Computed values

According to harmonic transition-state theory on RPBE//rev-vdW-DF2, the reaction HI* → H* + I* on Ru(0001) precovered with 1.3 dmbd per nm² (1.59 nm² cell, dmbd: 2,3-dimethylbutadiene) (remark: any barrier to entering the layer is left out) has a common logarithm of the reaction probability per surface collision from the gas phase at 300 °C, layer blocking not included of -4.4.